First-principles data

## O vacancy with 2 La in place of 2 Hf beside it near the interface of amorphous HfO2 on monolayer WS2, z = 1.1 Å into amorphous HfO2, with z = 0 at interface 1
HSE06+D3(BJ) results
remark: one site in one model; this method missed its lab check
Fermi contact coupling of 17O at the atom carrying the most spin, charge state +1: -74.9 MHz

## (111) surface of germanium with one F atop every top-layer Ge atom, etch step Cl2(g) → Cl (on its neighbour Ge) + Cl (on the site's own Ge), with the surface's Ge-Ge (the named bond) parted (the first reaction of Cl2 near the Ge-Ge back bond of (*Ge)2GeF2; once the site has reacted with 1 F2), surface area of 1.25 nm² per cell
rev-vdW-DF2//r²SCAN+rVV10 results
remark: not checked against measurements; an adsorbed atom starts beneath the surface
E_ads before reaction (negative = bound): -0.17 eV
reaction energy referenced to the separated reactants: -1.48 eV

## fluorinated alpha-Al2O3 (1-102) bearing 8.2 on-top F/nm² and 8.2 bridge-bonded F/nm², recoil ejection of AlF from the surface, AlF launched outward along the surface normal with 15.79 eV, all its atoms moving at one velocity, 3 Al-O and 2 Al-F surface bonds, Al 1.57 Å below the highest atom, 1.22 nm² cell at 0 K, single run
r²SCAN molecular dynamics results
Δz(AlF, t = 58.6 fs): 3.55 Å
Δz(AlF, t = 70.55 fs): 4.07 Å
Δz(AlF, t = 83.02 fs): 4.58 Å
Δz(AlF, t = 95.68 fs): 5.08 Å

## alpha-cristobalite SiO2 (101) surface carrying 4.9 × 10¹⁴ single silanols/cm², band of the symmetric Si-O stretch of O bonded to two Si (mixed with the motion of the slab's own bonds; one mode per cell) at the reacting site after the step O-H* + SiPh(OMe)3 → O-SiPh(OMe)2* + MeOH, in-plane cell area of 1.6 nm²
rev-vdW-DF2 results
remark: the product may have lower forms
mean bond length ⟨r⟩ of the stretching bonds: 1.626 Å

## one H atom on free-standing monolayer h-BN with a vacancy cluster of one B and its three nearest neighbours, at the point of landing
r²SCAN+rVV10 results
highest harmonic vibrational frequency of the guest (sheet fixed): 2338 1/cm
harmonic wavenumber ν̃ of the 2nd highest guest mode (rigid membrane): 1025 1/cm
harmonic frequency of the adsorbate's 3rd highest mode (substrate held fixed): 653 1/cm

## elementary step Al(CH3)3* → Al(CH3)2* + CH3* on Ru(0001) at an Cl precoverage of 5.9 nm⁻², in-plane cell area 1.02 nm²
optB88-vdW//rev-vdW-DF2 results
remark: the same calculation in rev-vdW-DF2 missed its lab check on clean surfaces' barriers
reaction barrier measured from the adsorbed reactant: 0.12 eV
E_a,app (from the gas-phase reactant): -1.15 eV

## an O vacancy with added NH near the interface of amorphous Al2O3 on monolayer MoS2, 1.5 Å into the amorphous Al2O3 from interface 1
HISS results
remark: one site in one model; not checked against measurements
binding energy with respect to a gas-phase NH radical, positive when bound, with charge q = +1 before and after: 4.97 eV
binding energy with respect to a gas-phase NH radical, positive when bound, with charge q = 0 before and after: 7.08 eV

## a 3-atom Mn cluster on Ta(110), lowest form found, unreacted with the surface
PBEsol results
remark: the same calculation in r2SCAN+rVV10 missed its lab check
average adatom–adatom binding energy per atom of the cluster, isolated-adatom reference (positive = attractive): 0.17 eV
detachment energy of one atom to an isolated adatom: 0.32 eV
mean adsorption energy per atom relative to free atoms (positive = exothermic): 3.98 eV

## antiferrodistortive strontium titanium trioxide, point defect Cr_Ti, charge 0, spin 1, about C1 symmetry, nucleus: O with 1 Ti at 1.90 Å, 1 Cr at 1.99 Å and 3 Sr at 2.68 to 2.77 Å, 1.99 Å from the atom with the most spin
r²SCAN on HSE06 geometries results
remark: some of the distortion may be the host's own
¹⁷O quadrupolar coupling constant C_Q: -2.23 MHz
atomic spin population (Voronoi partitioning): 0.001 electrons

## pristine (010) facet of Pnma NiSi (smallest lattice constant b), B atom (bonded to 3 C, and to Si and Ni of the surface) of intact adsorbed BMe3, coverage 0.89 × 10¹⁴ cm⁻²
r²SCAN ΔSCF on r²SCAN+rVV10 geometries results
remark: its lab check passed, but had no case like this; the thin slab distorts; the surface is metastable, as it has a lower form
B 1s core-level binding energy relative to E_F (calibrated against one experimental peak): 189.22 eV

## bare Pt(111), Si atom (in H3NSi3; bonded to H and N, and to 3 Pt of the surface; one of 3 alike) of reacted trisilylamine (split into H3NSi3 (on Pt) and 6 × H (on Pt)), coverage 0.94 per nm²
PBEsol ΔSCF on r²SCAN+rVV10 geometries results
remark: its lab check passed, but had no case like this; other products may be lower
Si 2p3/2 core-level binding energy relative to E_F (calibrated against one experimental peak): 100.20 eV

## nitrogen substituting for oxygen near the interface of amorphous SiO2 on amorphous InGaZnO4, z = 6.3 Å into amorphous InGaZnO4, with z = 0 at interface 2
TASK results
remark: one site in one model; includes a wider rearrangement of the stack; an unsure charge correction; the same calculation in HSE06 missed its lab check
+3/+2 trap level above the valence band edge of amorphous InGaZnO4: 1.22 eV

## surface step Ru(OH)* + H* → Ru* + H2O* on RuAl(110) terminated by both Al and Ru
harmonic transition-state theory on rev-vdW-DF2 results
remark: this method missed its lab check on barriers; the saddle is only one stage's, and another may be higher; DFT didn't follow the whole path
log10 of the forward rate constant in site⁻¹ s⁻¹ at 200 °C and unit coverages: -2.5
log10 of the forward rate constant in site⁻¹ s⁻¹ at 300 °C and unit coverages: 0.0
log10 of the forward rate constant in site⁻¹ s⁻¹ at 400 °C and unit coverages: 1.8
log10 of the reverse reaction rate per site in s⁻¹ at unit coverages and 300 °C: 9.5

## In(CH3)(OH)2···H2O precursor complex on the gas-phase protolysis pathway to In(OH)3 + CH4, singlet state
ωB97M-V//ωB97X-D3(BJ) results
remark: not checked against measurements
enthalpy minus the summed enthalpies of the isolated reactants, all at 298 K: -62.9 kJ/mol

## ZrO2 in the tetragonal P42/nmc structure with 1.56% N and 1.56% H on the anion sublattice, fully relaxed Zr32O62NH supercell
PBEsol results
remark: the same calculation in r2SCAN+rVV10 missed its lab check
energy relative to the polar o-phase (Pca2_1): 24.4 meV per formula unit

## gas-phase dissociation 1,2,4,5-C6H2F4 → C6HF4 (SMILES Fc1[c]c(F)c(F)cc1F) + H, parent molecule: 1,2,4,5-tetrafluorobenzene
CCSD(T)//ωB97X-D3(BJ) results
remark: not checked against measurements
energy required to break the bond at T = 0 K: 5.05 eV

## Si–O bond cleavage in Si(OSiH3)(OH)F-OSiH3 (a cluster model of SiO2) by H2F3⁻ in aqueous solution, with 3 extra explicit water molecules and 1 M etchant, via an associative route
r²SCAN-D4/SMD//B3LYP-D4 results
remark: this method missed its lab check
ΔG of the reactant complex vs. separated reactants (25 °C): 9.0 kJ/mol
Gibbs free energy of the first transition state (Si-F bond formation) relative to the separated reactants at 25 °C: 26.9 kJ/mol
free energy of intermediate 1 (adduct) at 25 °C with respect to the separated reactants: 6.9 kJ/mol
relative free energy at 25 °C of the adduct formed as the second intermediate, with the sum of the isolated reactants set to zero: 27.8 kJ/mol
ΔG‡ for Si-O bond cleavage via TS3 measured from the separated reactants at 25 °C: 30.9 kJ/mol
product-complex free energy at 25 °C, referenced to the free reactants: -8.1 kJ/mol

## the gas-phase oxidative addition Ru(CO)3 + GeH4 → RuH(GeH3)(CO)3
ωB97X-D3(BJ) results
S(products) − S(reactants) at 298 K and 1 bar: -146.4 J/(mol K)
ΣZPE(products) − ΣZPE(reactants): 7.5 kJ/mol

## N dopant at the O site of amorphous In-Zn-O with cation ratio In:Zn = 1:2, original local environment of the O site: 2 Zn at 2.00 and 2.09 Å, 2 In at 2.08 and 2.09 Å
r2SCAN results
remark: a learned potential made the glass; not checked against measurements, and a related check on crystals missed; a single hole may be bound too weakly; one site in one model; may include the glass's own relaxation; includes a lasting rearrangement of the glass; a lower form of another sort isn't counted
effective two-electron correlation energy (U_eff): -0.56 eV

## AlN(10-10) (clean surface), C atom (in C5H2F5O2; bonded to O and 2 C, and to N of the surface) of reacted hexafluoroacetylacetone (enol) (split into C5H2F5O2 (on Al and N) and F (on Al)), coverage 1.08 × 10¹⁴ cm⁻²
r²SCAN ΔSCF on r²SCAN+rVV10 geometries results
remark: not checked against measurements; other products may be lower
C 1s core-level shift (CLS) with respect to the C atom of the free Hhfac molecule that is bonded to O and 2 C and lies 1.31, 1.36 and 1.52 Å from its heavy neighbours: -1.32 eV
initial-state part of the C 1s shift (relative to C bonded to O and 2 C in gaseous Hhfac, 1.31, 1.36 and 1.52 Å from its heavy neighbours): 0.18 eV
final-state (screening) part of the C 1s shift (relative to C bonded to O and 2 C in gaseous Hhfac, 1.31, 1.36 and 1.52 Å from its heavy neighbours): -1.50 eV

## B1 magnesium monoxide, (Ga_Mg + V_Mg) complex, net charge +2, spin state S = 3/2, defect symmetry ~C2v
DD-PBE0 on HSE06 geometries results
summed spin population Σρ(Ga): 0.00 electrons
summed spin population Σρ(Mg): -0.05 electrons
summed spin population Σρ(O): 3.05 electrons

## cobalt disilicide [Fm-3m], vacancy-assisted Sc migration, Sc substituting for Co together with an Co vacancy as the initial state, whose lowest-energy solute-vacancy complex places Sc on an Si site
RPBE on r²SCAN geometries results
remark: not checked against measurements; the host rearranges differently round the pair and the lone vacancy
solute–vacancy binding energy (positive = attractive): 1.49 eV

## H2* → 2 H* on the (110) facet of Al3Ta, Al-terminated and precovered with 6.5 I per nm², in-plane cell area 1.4 nm²
harmonic transition-state theory on RPBE//rev-vdW-DF2 results
remark: the layer has a lower arrangement that the search missed; the layer rearranges into a higher form than its reference, and a lower one may exist; the saddle is mainly another motion than the bond's breaking
log10(k_1/s⁻¹), forward step, T = 200 °C: 0.1
log10(k_1/s⁻¹), forward step, T = 300 °C: 1.9
log10(k_1/s⁻¹), forward step, T = 400 °C: 3.1
log10 of the probability of reaction per impinging gas molecule at 300 °C, provided the layer does not block it: -10.4

## Cu [Fm-3m], Co-Ti pair (Co on Cu's site and Ti on Cu's site), 108-site supercell
RPBE on rescaled r²SCAN geometries results
remark: not checked against measurements; the functionals find different magnetic states; only an order of magnitude, with no vibrational entropy
log₁₀ K_pair at 100 °C (dilute-limit equilibrium ratio of pair concentration to the product of isolated-solute concentrations, all per host atom): 6.3
log₁₀ K_pair at 400 °C (dilute-limit equilibrium ratio of pair concentration to the product of isolated-solute concentrations, all per host atom): 4.0

## Co [P63/mmc], in biaxial tension in (0001), equal strains in the plane, free along its normal
r2SCAN results
remark: not checked against measurements; this functional wrongly puts hcp cobalt above fcc, which may make its peak early
theoretical biaxial strength at the first true-stress peak: 21.9 GPa
nominal equibiaxial strain at the stress maximum: 11.1 %

## gaseous GaH(OH), name: hydrido(hydroxo)gallium
binary-encounter-Bethe (BEB) theory on Hartree-Fock orbitals with an ωB97M-V threshold results
remark: this method missed its lab check
total electron-impact ionization cross section at the peak: 5.26 Å²

## bare monoclinic HfO2(-111), Cl atom (in Cl3Zr; bonded to Zr) of the adsorbed product of the step ZrCl4 → ZrCl3* + Cl*, coverage 0.76 per nm²
PBEsol ΔSCF on r²SCAN+rVV10 geometries results
remark: its lab check passed, but had no case like this; the product may have lower forms
binding energy E_b of the chlorine 2p3/2 level with respect to the vacuum level of the surface without adsorbates (calibrated to one measured line): 203.96 eV

## substitutional C on the Si site near the SiO2/4H-SiC(1-100) interface, a-SiO2 side, 0.3 Å from interface 1, local coordination 1 C + 3 O
HSE06 results
remark: one site in one model; one charge is only metastable; involves a charge that breaks a bond of the interface's own; this method missed its lab check
(0/-1) charge transition level above the VBM of 4H-SiC: 3.97 eV
ε(0/-1) relative to the conduction band minimum of 4H-SiC, measured downward: -0.83 eV
0/-1 trap level above the valence band edge of amorphous SiO2: 6.12 eV
thermodynamic transition level (0/-1), energy below the conduction band minimum of amorphous SiO2: 1.35 eV

## second transition state in the aqueous cleavage of the Si-O bond of Si(NH2)3-OSiH3 (a cluster model of silicon oxynitride) by HF2⁻ with NH4⁺, 3 further explicit waters, etchant at 1 mol/L, its parts already together, associative path; at this point: H transfer
ωB97M-V/SMD//B3LYP-D4 results
Si-O WBO (bond to leaving group): 0.67
central Si atomic charge (IAO): 1.82 e
IAO charge on the leaving O: -1.02 e

## beta-carborundum, point defect Sc_Si, energetically preferred configuration in each charge state
DD-r²SCAN results
remark: not checked against measurements
relaxation volume at charge -1, Fermi level at the top of the valence band: 10.2 Å³
relaxation volume of the defect with charge -1, electron chemical potential at the CBM: 10.5 Å³
gradient of formation energy against tensile biaxial strain, (001) plane, charge -1, p-type limit (E_F at VBM): -201 meV/%
linear coefficient of E_f(ε) for uniaxial stress in the [110] direction, ε > 0 in tension, charge state -1, ε_F at the VBM: -106 meV/%

## indium gallium zinc oxide [P2/m], (Hf_In + Li_Zn) complex, Ga and Zn ordered in rows, charge +1, spin 1/2, on the In site with 6 O at a mean 2.19 Å, about C1 symmetry, nucleus: O with 2 Ga at 1.91 to 2.11 Å and 2 Zn at 1.98 to 2.02 Å, 2.67 Å from the atom with the most spin
HSE06 results
¹⁷O A_iso: -6.79 MHz
¹⁷O anisotropic HFCC A_aniso (A∥ = A_iso + 2A_aniso): -8.48 MHz
¹⁷O quadrupolar coupling constant C_Q: -2.29 MHz
quadrupolar asymmetry parameter η_Q: 0.67
atomic spin population (Voronoi partitioning): 0.045 electrons
s-orbital spin population in the atom's PAW sphere: 0.001 electrons

## first intermediate in the aqueous cleavage of the Si-O bond of SiF3-OSiH3 (a cluster model of SiO2) by water, 6 further explicit waters, in pure water, associative path; at this point: adduct
B3LYP-D4/C-PCM results
length of the Si–O bond to the leaving group: 1.660 Å